Simulation summary

According to TASK, an O vacancy near the interface of amorphous HfO2 on amorphous In3GaZn2O8 (0.5 Å into the amorphous In3GaZn2O8 from interface 1, at a site bonded to 1 Ga + 1 Hf + 1 Zn) (remark: one site in one model; a metastable level in HSE06; the glass itself may hold the carrier; the same calculation in HSE06 missed its lab check) has an ε(+1/0) − E_VBM, a-In3GaZn2O8 of 0.29 eV.